DFT results

hybrid DFT (HSE06) run on Ba2Ni(PO4)2 in P21/c finished: computed Eg (direct) = 5.60 eV
r2SCAN+rVV10 run on C13H9NO4 in P-1 finished: effective mass of electrons at an angle of 26° to [101] = 17 m0, effective mass of electrons at an angle of 11° to [11−1] = 26 m0
DFT (r2SCAN) run on Pb2CdUS6 in R3 finished: bandgap (r2SCAN, SOC not included) = 1.10 eV
DFT (r2SCAN) run on MnCuAu4 in P4/mmm finished: average Mn Bader charge = 1.06 e, average Cu Bader charge = 0.41 e, average Au Bader charge = -0.37 e
r2SCAN+rVV10 shifted to the HSE06 gap run on Rb3CeY3Se8 in R-3m finished: long-wavelength index of refraction = 2.26, optical permittivity ε_opt = 5.09, RI at 589 nm = 2.49, long-wavelength Δn = 0.187, birefringence at 589 nm = 0.345, absorption threshold for vertical transitions at α = 1 μm⁻¹ = 2.40 eV
DFT (r2SCAN) run on SrIr3 in R-3m, 193Ir Mössbauer resonance finished: mean IS (vs. metallic Ir) = 1.03 mm/s
r2SCAN+rVV10 run on FrCdCl3 in Pm-3m finished: CBM effective mass = 0.28 m0
DFT (r2SCAN) run on Rb3LaF7 in Cm finished: spontaneous magnetization = 0.049 T, spin polarization at the Fermi level = -100 %
r2SCAN+rVV10 run on Rb2Ag2HfSe4 in C222 finished: hole mass along the a-axis = 0.65 m0, hole mass parallel to the c-axis = 0.71 m0, hole effective mass along b = 2.3 m0
DFT (r2SCAN) run on ThNi2Sn2 in P4/nmm finished: closest Ni–Sn contact distance = 2.49 Å, closest Th–Ni contact distance = 3.22 Å
DFT (r2SCAN) run on SrCoRuAs2 in I-4m2 finished: average Bader volume of Sr = 18.9 Å3, average Bader volume of Co = 13.1 Å3, average Bader volume of Ru = 18.1 Å3, average Bader volume of As = 22.6 Å3
r2SCAN+rVV10 shifted to the HSE06 gap run on GdPoI in Pmmn finished: computed offset of the absorption onset above the band gap = 0.44 eV, absorption threshold for vertical transitions at α = 10 μm⁻¹ = 2.46 eV, direct contribution to the absorption coefficient at 589 nm = 1.3 per μm, ideal PCE at 0.5 μm absorber thickness (direct transitions only) = 16.7 %